Computed values

We ran r2SCAN on CuV3O8 [C2/m] (-0.5% biaxial strain in the (010) plane) and found that its lattice parameter a is 8.193 Å, its b-axis lattice constant is 5.574 Å, its lattice parameter c is 6.328 Å, its ρ_calc is 3.967 g cm⁻³, its average nearest-neighbor distance is 1.732 Å and its minimum distance from Cu to its nearest neighbors is 1.877 Å. When CuIr₃Si₄Zr₂ [P4̄m2] is calculated with r2SCAN, the lattice parameter a is 3.925 Å, the lattice parameter c is 10.07 Å, the ρ_calc is 10.00 g cm⁻³, the average nearest-neighbor distance is 2.474 Å, the minimum distance from Si to its nearest neighbors is 2.319 Å and the distance from Si to its farthest first-shell neighbor is 2.395 Å. When Ag₁₂In₃Ni [P4/mmm] (+2.4% uniaxial strain parallel to [001]) is calculated with r2SCAN, the lattice parameter a is 4.136 Å, the lattice parameter c is 16.59 Å, the ρ_calc is 9.936 g cm⁻³, the average nearest-neighbor distance is 2.872 Å, the minimum distance from Ni to its nearest neighbors is 2.784 Å and the distance from Ni to its farthest first-shell neighbor is 2.924 Å. When Fe7Al2 [P-3m1] (at 2.5 GPa) is calculated with PBEsol, the lattice parameter a is 3.990 Å, the lattice parameter c is 7.298 Å, the ρ_calc is 7.344 g cm⁻³, the average nearest-neighbor distance is 2.384 Å, the minimum distance from Fe to its nearest neighbors is 2.323 Å and the distance from Fe to its farthest first-shell neighbor is 2.830 Å. When ordered Sn₀.₅Ge₀.₅Se₀.₂₅Te₀.₇₅ [Cm] is calculated with r2SCAN, the lattice parameter a is 15.10 Å, the b-axis lattice constant is 4.278 Å, the lattice parameter c is 7.408 Å, the ρ_calc is 5.923 g cm⁻³, the average nearest-neighbor distance is 2.790 Å and the interaxial angle β in the conventional cell is 98.31 degrees. We ran PBEsol on CoGeTi [P6̄2m] and found that its lattice parameter a is 6.087 Å, its lattice parameter c is 3.719 Å, its ρ_calc is 7.491 g cm⁻³, its average nearest-neighbor distance is 2.438 Å and its shortest Co–X distance (X any atom) is 2.359 Å. In the lab, it shows a = 6.222, c = 3.728 Å (Fe2P type). When Co₄Ni [Immm] (-2% (100) biaxial strain) is calculated with PBEsol, the lattice parameter a is 2.472 Å, the b-axis lattice constant is 3.415 Å, the lattice parameter c is 11.96 Å, the ρ_calc is 9.684 g cm⁻³, the average nearest-neighbor distance is 2.381 Å and the minimum distance from Ni to its nearest neighbors is 2.390 Å. When CoMnNi₂Pd₂ [P2/m] (+1.5% uniaxial strain parallel to [010]) is calculated with PBEsol, the lattice parameter a is 4.366 Å, the b-axis lattice constant is 2.691 Å, the lattice parameter c is 6.315 Å, the ρ_calc is 9.966 g cm⁻³, the average nearest-neighbor distance is 2.517 Å and the minimum distance from Ni to its nearest neighbors is 2.492 Å.